formula; case; functional; transition-state interatomic distance of the Al–C bond broken in the reaction [Å]; lower bound on the size of the imaginary frequency along the reaction coordinate at the TS [cm-1]
clean Cu(110); reaction AlMe3 → AlMe2* + Me* (dissociative adsorption), surface cell area 1.08 nm²; r2SCAN+rVV10; 2.69; 91